compound	space group	functional	color coordinate L*	CIE a*	b* value	chroma in the CIE L*a*b* colour space
tetragonal Zr11Sb18	I-42d	r2SCAN	75	-1	-1	1
Cu5Au4Al	P-1	r2SCAN	84	6	13	14
rhombohedral La4Zn2InAl	R-3m	r2SCAN	82	-3	0.00	3
monoclinic Ca3AgAl3	C2/m	r2SCAN	82	0.00	5	5
monoclinic Ni2IrTe6	C2/m	r²SCAN+rVV10	81	0.00	6	6
hexagonal ScZn5	P6/mmm	r2SCAN	77	0.00	2	2
rhombohedral CaAg3Te3	R-3	r²SCAN+rVV10	48	-3	-15	15
monoclinic HfRhZn11	C2/m	r2SCAN	78	2	2	3
hexagonal Ti2CoAl3	P6_3/mmc	r2SCAN	79	-1	2	2
monoclinic MgZrAu4	C2/m	r2SCAN	76	-2	3	4
monoclinic Sr5YSe6	C2/m	r²SCAN+rVV10	41	-1	-9	9
cubic HfAl7	Fm-3m	r2SCAN	89	4	4	6